According to HSE, Ca2GeAs2 (space group Cmc21) has an E_f of -0.9 eV atom⁻¹.

At the r2SCAN+D3(BJ) level, Nb2CSe2 (space group R-3m) (started as C2/m) shows an E_f of -0.9 eV atom⁻¹.

According to rVV10, C12H4Sb2Se2 (space group P-1) has an E_f of 0.4 eV atom⁻¹.

According to BEEF-vdW, HgZn6S7 (space group R3m) (remark: doubtful: it includes the strain energy of another functional's geometry) has an E_f of -0.7 eV atom⁻¹.

According to vdW-DF3-opt1, Pd2AuIn4 (space group C2/m) has an E_f of -0.3 eV atom⁻¹.

At the rev-vdW-DF2 level, InSbS3 (space group Cmc21) shows an E_f of -0.5 eV atom⁻¹.

At the rev-vdW-DF2 level, MnNb2S4Se2 (space group P3m1) (spins ferromagnetic) (remark: doubtful: it includes the strain energy of another functional's geometry) shows an E_f of -0.9 eV atom⁻¹.

At the r2SCAN+rVV10 level, Fe2Co2Ni3 (space group Cmmm) (remark: doubtful: it includes the strain energy of another functional's geometry) shows an E_f of 0.0 eV atom⁻¹.

At the N12 level, In6PAs2Sb3 (space group Cm) shows an E_f of -0.1 eV atom⁻¹.

At the rVV10 level, C7H7NO3S (space group P-1) shows an E_f of -0.2 eV atom⁻¹.

According to MS-PBEl, TaTi5C4 (space group P3m1) (remark: doubtful: it includes the strain energy of another functional's geometry) has an E_f of -0.7 eV atom⁻¹.

According to PET-MAD-S 1.6 (machine-learned potential), YZrGe (space group I4/mmm) has an E_f of -0.8 eV atom⁻¹.